crystal	space group	functional	result
monoclinic La4Ni2Pd	No. 9	DFT (r2SCAN)	mean atoms-in-molecules (AIM) charge on La 1.09 e; mean atoms-in-molecules (AIM) charge on Ni -1.42 e; mean atoms-in-molecules (AIM) charge on Pd -1.51 e
tetragonal ScZr2Rh	No. 99	DFT (r2SCAN)	free-carrier plasma frequency 3.71 eV; r.m.s. Fermi speed 3.79 ×10⁵ m/s; figure of merit ρ_0λ 14.3 ×10⁻¹⁶ Ω m²; minimum plasma energy ħω_p 3.17 eV; ω_p,max 3.96 eV; resistivity × MFP along the best axis 12.9 ×10⁻¹⁶ Ω m²
LiSnAsF6	P3	r2SCAN+rVV10	formation energy relative to the convex hull 106 meV atom⁻¹; cohesion energy 4.01 eV/atom; ρ 3.93 g/cm^3; SOC-corrected formation energy -2.507 eV/atom
monoclinic ScMg3Ag	No. 12	DFT (r2SCAN)	ρλ along the worst axis 20.7 ×10⁻¹⁶ Ω m²
RbK2YF6	P21/c	r2SCAN + spin-orbit coupling	spin splitting of the valence band 0.00 meV; VB spin-splitting coefficient α 0.00 eV Å; spin-orbit-induced spin splitting in the conduction band 0.00 meV; CB spin-splitting coefficient α 0.00 eV Å
Ni6In2N	P4/mmm	DFT (r2SCAN)	NN Ni–N separation 1.89 Å; NN Ni–In separation 2.60 Å
monoclinic YAu3Al3	No. 11	DFT (r2SCAN)	interband ε_2 at 3 eV 17; interband ε_2 at 5 eV 6.6
Lu3Cu4Ge4	Immm	DFT (r2SCAN)	mean imaginary part of the interband dielectric function from 800 to 2500 nm 19